Calculated properties

With r2SCAN+rVV10, we obtain for TiCoNiAl [F-43m] a net moment of 0.50 μB/atom.